First-principles data

nitrided SiO2 on Si(110), Si atom (bonded to 3 O at 1.62 to 1.63 Å; 0.0 Å from the defect's centre; 6.1 Å into the amorphous SiO2 from the interface) at a Si dangling bond (backed by three O) (charge 0; spin moment 1 μB; 6.1 Å into the amorphous SiO2 from the interface) in a stack; DFT-HSE06 (remark: one small model of the interface); IAO-derived net atomic charge q(Si) in the ground state 1.38 e